First-principles data

formula; symmetry; case; experimental value; method; remark; result
FrO4TaTl2; I-42m, #121; -; -; HSE06; -; theoretical bandgap energy 2.02 eV
zinc-blende ZnS; F-43m, #216; -; refractive index 2.37 (sphalerite, at 589 nm, mineral); HSE06+BSE; -; n_BSE(589 nm) 2.521
MoNbPt6Zn4; I4/mmm, #139; -; -; r2SCAN+SOC; -; formation enthalpy -0.57 eV atom⁻¹
S6TaZr2; P-3m1, #164; -; -; r2SCAN+rVV10; -; theoretical bandgap energy 0.00 eV
PbSe2; I4/mcm; at 1 GPa; -; GFN1-xTB (tight binding); without LO-TO splitting; maximum zone-center phonon frequency (no LO-TO splitting) 304 cm⁻¹
O4PbSi; P2/c, #13; at the lattice parameters of SnSiO4; -; TASK; -; theoretical bandgap energy 2.44 eV
FeZn5; R32, #155; -; -; PBEsol; not the ground state; min. optical phonon freq. at Γ (imag. as negative) 110.4 cm⁻¹
AsIn5P4; Imm2, #44; -; -; GFN1-xTB (tight binding); -; min. optical phonon freq. at Γ (imag. as negative) 35.70 cm⁻¹
HgBeZnTe3; P3m1; -; -; r²SCAN; without LO-TO splitting; maximum zone-center phonon frequency (no LO-TO splitting) 462 cm⁻¹
Au4Br3IS4; P1, #1; -; -; PET-MAD-S 1.6+D3(BJ) (machine-learned potential); -; "polycrystalline shear modulus in the Voigt-Reuss-Hill approximation 12.20 GPa; aggregate Young's modulus Y (VRH) 31.08 GPa; highest Gamma-point phonon wavenumber of the calculated cell 415.3 cm⁻¹; AuSBr–AuSI mixing energy (P-1 endmembers as reference) 0.338 meV/atom; νH 0.274; longitudinal wave velocity of the polycrystalline aggregate 2.417 km s⁻¹"
InNbTi2; Fm-3m, #225; -; -; HSE06; doubtful: it includes the strain energy of another functional's geometry; formation enthalpy -0.11 eV atom⁻¹
GeSbZr; P4/nmm, #129; +1% axial strain in the [001] direction; -; HISS; -; theoretical bandgap energy 0.00 eV
VPd; P4/nmm; on the lattice of TaPd; -; SCAN; -; DOS within ~0.2 eV of EF 1.100 states/eV per atom
CaIr2Zr2; I4/mmm, #139; -; -; LDA; -; formation enthalpy -0.66 eV atom⁻¹
Fe2NiPd; Cmmm, #65; -; -; HSE06; -; average volume per atom 13.0 A^3/atom
Ba3O2P2Se6; P-3m1, #164; -; -; LDA; -; formation enthalpy -1.62 eV atom⁻¹